According to AMSET without the carriers' screening of phonons (r2SCAN's bands fitted to HSE06's, with spin-orbit coupling), stannite Cu2CdSiTe4 has an electron mobility at 300 K (AMSET) of 410 cm²/(V s), a maximum n-type power factor at 300 K (AMSET) of 16.6 μW/(cm K²), an n-type Seebeck coefficient S (10¹⁹ cm⁻³, 300 K, AMSET) of -209 μV/K, a peak dimensionless figure of merit for electron carriers at 300 K with an assumed phonon thermal conductivity κph of 0.39, an AMSET electron mobility along the second-best axis at 300 K of 433 cm²/(V s) and an electron POP scattering rate at 300 K (undoped crystal) of 15.0 per ps.
According to AMSET without the carriers' screening of phonons (r2SCAN's bands fitted to HSE06's, with spin-orbit coupling), ordered CdSe0.75S0.25 [Pmn21, No. 31] has an electron mobility at 300 K (AMSET) of 350 cm²/(V s), a maximum n-type power factor at 300 K (AMSET) of 2.4 μW/(cm K²), an n-type Seebeck coefficient S (10¹⁹ cm⁻³, 300 K, AMSET) of -88 μV/K, a peak dimensionless figure of merit for electron carriers at 300 K with an assumed phonon thermal conductivity κph of 0.07, an AMSET electron mobility along the second-best axis at 300 K of 342 cm²/(V s) and an electron POP scattering rate at 300 K (undoped crystal) of 34.9 per ps.
According to AMSET without the carriers' screening of phonons (r2SCAN's bands fitted to HSE06's, with spin-orbit coupling), Bi3ScSe6 [P21/m] has an electron mobility at 300 K (AMSET) of 30 cm²/(V s), a maximum n-type power factor at 300 K (AMSET) of 4.6 μW/(cm K²), an n-type Seebeck coefficient S (10¹⁹ cm⁻³, 300 K, AMSET) of -251 μV/K, a peak dimensionless figure of merit for electron carriers at 300 K with an assumed phonon thermal conductivity κph of 0.12, an AMSET electron mobility along the second-best axis at 300 K of 17 cm²/(V s) and an electron POP scattering rate at 300 K (undoped crystal) of 101.7 per ps.
According to AMSET in r2SCAN with spin-orbit coupling, orthorhombic SrSnO3 [Pnma] (temperature: 300, carriers: electrons, doping: 19) has an electron mobility at 300 K (AMSET) of 76 cm²/(V s), an n-type Seebeck coefficient S (10¹⁹ cm⁻³, 300 K, AMSET) of -139 μV/K and a maximum n-type power factor at 300 K (AMSET) of 3.1 μW/(cm K²). In experiments on it, the electron mobility is 55 cm²/(V s) (n-type).
According to AMSET without the carriers' screening of phonons (r2SCAN's bands fitted to HSE06's, with spin-orbit coupling), MgHg2Te3 [Cc, No. 9] has an electron mobility at 300 K (AMSET) of 567 cm²/(V s), a maximum n-type power factor at 300 K (AMSET) of 2.5 μW/(cm K²), an n-type Seebeck coefficient S (10¹⁹ cm⁻³, 300 K, AMSET) of -60 μV/K, a peak dimensionless figure of merit for electron carriers at 300 K with an assumed phonon thermal conductivity κph of 0.07, an AMSET electron mobility along the second-best axis at 300 K of 567 cm²/(V s) and an electron POP scattering rate at 300 K (undoped crystal) of 36.2 per ps.
At the AMSET in r2SCAN with spin-orbit coupling level, GaAlN2 [P3m1] (temperature: 300, carriers: electrons, doping: 19) shows an electron mobility at 300 K (AMSET) of 1101 cm²/(V s), an n-type Seebeck coefficient S (10¹⁹ cm⁻³, 300 K, AMSET) of -127 μV/K and a maximum n-type power factor at 300 K (AMSET) of 6.8 μW/(cm K²). Experimentally, Al0.5Ga0.5N (alloy, P63mc) has an electron mobility of 74 cm²/(V s) (film, 4.4e+18 carriers per cm³, n-type, Si-In co-doped).
According to AMSET without the carriers' screening of phonons (r2SCAN's bands fitted to HSE06's, with spin-orbit coupling), LiBO2 [I-42d] has an electron mobility at 300 K (AMSET) of 194 cm²/(V s), a maximum n-type power factor at 300 K (AMSET) of 3.4 μW/(cm K²), an n-type Seebeck coefficient S (10¹⁹ cm⁻³, 300 K, AMSET) of -186 μV/K, a peak dimensionless figure of merit for electron carriers at 300 K with an assumed phonon thermal conductivity κph of 0.10, an AMSET electron mobility along the second-best axis at 300 K of 173 cm²/(V s) and an electron POP scattering rate at 300 K (undoped crystal) of 13.4 per ps.
According to AMSET without the carriers' screening of phonons (r2SCAN's bands fitted to HSE06's, without spin-orbit coupling), ZnBeO2 [I-42d, No. 122] (temperature: 300, bands: hse06, carriers: electrons, doping: 18) has an electron mobility at 300 K (AMSET) of 171 cm²/(V s), an AMSET electron mobility along the second-best axis at 300 K of 170 cm²/(V s), a relative contribution of polar optical phonons to electron scattering in the pure crystal at 300 K of 87 %, an electron POP scattering rate at 300 K (undoped crystal) of 22.5 per ps, an n-type mobility μ from AMSET (10¹⁸ carriers/cm³, 300 K) of 105 cm²/(V s) and an AMSET electrical conductivity at 300 K and an electron concentration of 10¹⁸ cm⁻³ of 17 S/cm.
According to AMSET without the carriers' screening of phonons (r2SCAN's bands fitted to HSE06's, with spin-orbit coupling), Cd4BeIn2Te8 [I-4m2, No. 119] (temperature: 300, bands: hse06, carriers: electrons, doping: 19) has an electron mobility at 300 K (AMSET) of 203 cm²/(V s), an AMSET electron mobility along the second-best axis at 300 K of 222 cm²/(V s), a relative contribution of polar optical phonons to electron scattering in the pure crystal at 300 K of 99 %, an electron POP scattering rate at 300 K (undoped crystal) of 43.3 per ps, an electron mobility at n = 10¹⁹ cm⁻³ and 300 K (AMSET) of 144 cm²/(V s) and an electrical conductivity at an electron concentration of 10¹⁹ cm⁻³ and 300 K (AMSET) of 230 S/cm.
At the AMSET without the carriers' screening of phonons (r2SCAN's bands fitted to HSE06's, with spin-orbit coupling) level, ordered Cd0.8Zn0.2Te [R3m, No. 160] shows an electron mobility at 300 K (AMSET) of 538 cm²/(V s), a maximum n-type power factor at 300 K (AMSET) of 3.3 μW/(cm K²), an n-type Seebeck coefficient S (10¹⁹ cm⁻³, 300 K, AMSET) of -80 μV/K, a peak dimensionless figure of merit for electron carriers at 300 K with an assumed phonon thermal conductivity κph of 0.09, an AMSET electron mobility along the second-best axis at 300 K of 576 cm²/(V s) and an electron POP scattering rate at 300 K (undoped crystal) of 26.7 per ps. As measured, Cd0.8Zn0.2Te (alloy, F-43m) has an electron mobility of 1350 cm²/(V s) (single crystal, 298 K, drift mobility, undoped, high-pressure Bridgman, time of flight).
According to AMSET without the carriers' screening of phonons (r2SCAN's bands fitted to HSE06's, with spin-orbit coupling), BiScO3 (bismuth scandate) [C2/c, No. 15] has an electron mobility at 300 K (AMSET) of 31 cm²/(V s), a maximum n-type power factor at 300 K (AMSET) of 1.2 μW/(cm K²), an n-type Seebeck coefficient S (10¹⁹ cm⁻³, 300 K, AMSET) of -181 μV/K, a peak dimensionless figure of merit for electron carriers at 300 K with an assumed phonon thermal conductivity κph of 0.04, an AMSET electron mobility along the second-best axis at 300 K of 27 cm²/(V s) and an electron POP scattering rate at 300 K (undoped crystal) of 92.4 per ps.
At the AMSET without the carriers' screening of phonons (r2SCAN's bands fitted to HSE06's, with spin-orbit coupling) level, CuGaSnSe4 [I-4, No. 82] shows an electron mobility at 300 K (AMSET) of 463 cm²/(V s), a maximum n-type power factor at 300 K (AMSET) of 4.8 μW/(cm K²), an n-type Seebeck coefficient S (10¹⁹ cm⁻³, 300 K, AMSET) of -115 μV/K, a peak dimensionless figure of merit for electron carriers at 300 K with an assumed phonon thermal conductivity κph of 0.13, an AMSET electron mobility along the second-best axis at 300 K of 491 cm²/(V s) and an electron POP scattering rate at 300 K (undoped crystal) of 19.7 per ps.